Calculated properties

HSE06@PBE gives GeSi5N8 [I-4] (+1% biaxial strain in the (110) plane) a calculated band gap of 4.88 eV.
PBEsol gives SrPdCdGa2 [P4/nmm] a cell volume per atom of 21.2 Å^3/atom.
PET-OMAD-S (machine-learned potential) predicts that Sn₂Ge₃SiN₈ [Cm] ((001) biaxial strain, ε = +0.5%) has a strain energy of 0.803 meV per atom and an avg. in-plane stress (+ = tension) of 2.424 GPa.
MACE-MPA-0 (machine-learned potential) gives TiSnSi2O8 [Pmmm] a cell volume per atom of 9.9 Å^3/atom.
SevenNet-l3i5 (machine-learned potential) gives Mg₂InAl₃O₈ [R-3m] a shear modulus (VRH average) of 81.63 GPa, a Young's modulus E in the Hill approximation of 210.4 GPa, an elastic modulus C11 of 285.0 GPa, an elastic modulus C12 of 105.7 GPa, an elastic modulus C13 of 93.33 GPa and an elastic modulus C33 of 342.6 GPa.
PBE gives Y₃Ni₆Si₂ [Im-3m] (+1.2% uniaxial deformation along [111]) (remark: doubtful: the average over energy may be far from the value at the Fermi level itself, and can even change the other way) a DOS within ~0.4 eV of EF of 0.768 states/eV per atom.
LDA predicts that Cs₂ClI [R-3m] has a hole effective mass (harmonic mean over directions) of 1.458 m0, a shear modulus (VRH average) of 6.31 GPa, a Young's modulus E in the Hill approximation of 16.71 GPa, an elastic modulus C11 of 24.33 GPa and an elastic modulus C12 of 9.20 GPa.
PBEsol predicts that CsGeI₂Br [Pmmm] ((001) biaxial strain, ε = -1%) has a cell volume per atom of 36.9 Å^3/atom.
HSE06@PBE gives Ga₃Al₄P₂As₅ [Cm] ((010) biaxial strain, ε = -3%) a calculated minimum direct band gap of 1.929 eV.
GLLB-SC predicts that WMo₃S₃Se₅ [P3m1] has an average electron effective mass of 0.66 m0.
PBE gives NbMoN2 [P-6m2] a DOS within ~0.2 eV of EF of 0.441 states/eV per atom, a Fermi-surface average of vF of 4.902 10⁵ m/s, a shear modulus (VRH average) of 187.9 GPa, a Young's modulus E in the Hill approximation of 474.1 GPa, an elastic modulus C11 of 582.2 GPa and an elastic modulus C12 of 171.4 GPa.
PBEsol predicts that LaPd₂Sb₂ [P4/nmm] ((100) biaxial strain, ε = -0.5%) has a DOS within ~0.2 eV of EF of 0.357 states/eV per atom, a strain energy of 0.309 meV per atom and an avg. in-plane stress (+ = tension) of -0.579 GPa.